{"compound": "Si(100)-(2×1) surface with every surface dimer terminated by one H per atom", "system": "etch step (*Si)2(*SiH)SiCl + Cl2(g) → (*Si)(*SiH)SiCl2 + *SiCl (Cl2 breaking the Si-Si back bond), A = 1.18 nm² per surface cell", "method": "r2SCAN+rVV10", "difference in zero-point vibrational energy between the product and the separated reactants [eV]": 0.03}
{"compound": "gallium zinc oxide (amorphous, 1 Ga per 5 Zn)", "system": "Ga atom (neighbours O at 1.81, 1.82 and 1.85 Å; H at 1.64 Å; nearest metal Zn at 2.90 Å; 1.64 Å from the defect) at an O vacancy holding two H (charge 0; as two H on metals; the missing O was bonded to 1 Ga and 3 Zn; nearest metals Ga at 1.6 Å, Zn at 2.1 Å, Zn at 2.2 Å, Zn at 3.0 Å and Zn at 3.5 Å)", "method": "LAK ΔSCF on r2SCAN geometries", "remark": "not checked against measurements; a learned potential made the glass; includes a lasting rearrangement of the glass", "Ga 2p binding energy relative to the average for gallium in the defect-free film [eV]": -0.06}